First-principles data

formula  space group  system  theory  remark  EA [eV]  expt.
CaMgS₂(10-10)  R-3m, rhombohedral  t_film = 6.7 Å  DFT (r2SCAN)  -  3.00  -
ordered In₀.₅Ga₀.₅S  -  2D sheet  DFT-LDA  -  4.64  -
ordered W₀.₅Mo₀.₅O₃  Pm, monoclinic  2D sheet, 1 monolayer  DFT (r2SCAN)  doubtful  7.61  -
rutile-type silicon dioxide(110)  -  t_film = 5.9 Å  WC  -  4.01  SiO2 (amorphous): electron affinity = 0.9 eV (300 K, approximate)
HgTe  F-43m  (110) surface, 13.8 Å film  DFT-LDA  -  4.78  HgTe (F-43m): electron affinity = 5.5 eV
AsGa₃NP(010)  Cm, monoclinic  t_film = 7.3 Å  r2SCAN+D3(BJ)  -  3.70  -
AgPS₃(110)  C2/m, monoclinic  t_film = 11.3 Å  vdW-DF-cx  -  4.07  -
Ga2AlNAs2  I-4m2  (100) surface, 7.6 Å film  DFT (r2SCAN)  -  4.84  -